First-principles data

formula  space group  functional  calculated energy gap [eV]
As3Se4  C2/m, monoclinic  HSE06+D3(BJ)  0.0